Computed values

- (101) surface of α-cristobalite SiO2 with 4.9 Q³ silanols/nm², band of the Si-O stretch of OH bonded to Ru and Si (mixed with the C-C stretch of CH2 bonded to two C; 2 modes per cell) at the reacting site after the step Ru(chd)(CO)3 → Ru(chd)(CO)2* + CO (chd = 1,3-cyclohexadiene), 1.6 nm² cell: rev-vdW-DF2 (remark: the product may have lower forms) d_avg of the bonds involved in the stretching mode 1.662 Å